We ran r2SCAN+rVV10 shifted to the HSE06 gap on GaLa₅Te₈ in I4̄ and found that its refractive index at long wavelengths is 3.30, its electronic permittivity is 10.9, its refractive index at 589 nm is 4.34, its birefringence at long wavelengths is 0.055, its birefringence at 589 nm is 0.188 and its onset of direct absorption at 1 per μm is 1.88 eV.